Computed values

With HSE06 + spin-orbit coupling, we obtain for valence-band holes in Ca2O4Pt (Cmmm) a S at carrier concentration 1e+18 cm⁻³ and T = 900 K of 767 μV/K, a S at carrier concentration 1e+19 cm⁻³ and T = 900 K of 569 μV/K, a S at carrier concentration 1e+20 cm⁻³ and T = 900 K of 371 μV/K and a S at carrier concentration 1e+21 cm⁻³ and T = 900 K of 181 μV/K.